compound; symmetry; case; theory; remark; result
Zr4PdAg; P4/mmm; -; MS-B86bl; -; density of states within about 0.4 eV of the Fermi level 0.630 states/eV per atom
cubic GaIn8Pt3; Pm-3m; (111) surface plane, 3.7 Å thick; r²SCAN; -; work function 4.1 eV
monoclinic WSSe; Pm; sheet, 4L; LDA; doubtful; ionization energy 5.4 eV
orthorhombic InZr5; Cmmm; (010) surface plane, 13.6 Å thick; r²SCAN; -; density of states within about 0.2 eV of the Fermi level 1.399 states/eV per atom
monoclinic MoHf2O6; C2/m; vanadium substitutional on Hf, dopant: V, 25%; r²SCAN; -; "lattice constant a 15.25 Å; lattice constant b 3.255 Å; lattice constant c 4.053 Å; mean distance from the doped site to its 7 nearest neighbours 2.105 Å; change in volume per atom -3.028 %"
cubic ZnRh2Ge; Fm-3m; (110) surface plane, 10.6 Å thick; OFR2; doubtful: it includes the strain energy of another functional's geometry; surface energy 1.3 J/m2
Ga4SnSb2Te; Fmm2; -; PBEsol; -; energy of formation -0.1 eV/atom
tetragonal ordered Sr0.5Ca2.5Zn2; P4/mmm; (110) surface plane, 7.8 Å thick; HSE06; -; work function 2.9 eV
rhombohedral HfMgAs2; R-3m; (10-10) surface plane, 6.6 Å thick; r²SCAN; doubtful: it includes the strain energy of another functional's geometry; surface energy 1.2 J/m2
CaMg3Zn8; Cm; -; OFR2; -; density of states within about 0.4 eV of the Fermi level 0.302 states/eV per atom
Sc2Pd2Ge3; Cmcm; -; PET-MAD-S 1.6 (machine-learned potential); -; "shear modulus (Hill average) 39.14 GPa; Young's modulus (Hill average) 104.8 GPa; Poisson's ratio (Hill average) 0.339; longitudinal speed of sound in a polycrystal 4.781 km/s; transverse speed of sound in a polycrystal 2.358 km/s; elastic Debye temperature 303.3 K"
Sr2Ca2SnPb3Te8; C2/m; -; HSE06; -; calculated band gap 1.9 eV
hexagonal close-packed Ru; -; (10-11) surface plane, 10.2 Å thick; EAM (force field); -; surface energy 3.0 J/m2
trigonal HgZn5Se4Te2; P31m; -; MACE-MPA-0 (machine-learned potential); -; energy of formation -0.6 eV/atom
tetragonal Ti5ZrN6; P4/mmm; neutral interstitial N (N_{i}), 48-atom simulation cell; v2-sregTM; -; density of states within about 0.4 eV of the Fermi level 0.394 states/eV per atom
cubic Zn2PdHf; F-43m; neutral Zn vacancy defect (v_{Zn}) (next to 4 Pd and 4 Zn), 32-atom host supercell, chemical potentials taken from the elemental phases; HSE06; doubtful: it includes the strain energy of another functional's geometry; defect formation energy 2.4 eV
In6Al2PtO8; Fm-3m; -; HISS+SOC; -; bulk modulus 161 GPa
rhombohedral Sn8AgAu6; R-3; (11-20) surface plane, 8.1 Å thick; r²SCAN+SOC; -; work function 4.4 eV
orthorhombic ordered In0.5Ga0.5As0.5Sb0.5; P2221; (110) surface plane, 13.0 Å thick; HSE06; doubtful: it includes the strain energy of another functional's geometry; surface energy 0.5 J/m2
tetragonal Sn2Ca4N; I41/amd; O substitutional on N (O_{N}), 1-in-4 replacement; HSE12s; -; density of states within about 0.4 eV of the Fermi level 0.405 states/eV per atom
tetragonal ZnPt9Ti2; P4/mmm; neutral Pt vacancy defect (v_{Pt}) (site 2 of 4), 24-atom host supercell, chemical potentials taken from the elemental phases; HSE06; doubtful: it includes the strain energy of another functional's geometry; defect formation energy 2.3 eV
orthorhombic PtPu2; Pnma; -; PBEsol; without LO-TO splitting; top optical phonon 118 cm-1
Y3Au2Zn3; -; (010) film, about 10 Å thick (on the ordered crystal's own axes); BEEF-vdW; -; work function 3.4 eV
KP; P212121; (100) surface, 12.0 Å film; PBEsol; -; surface energy 0.5 J/m2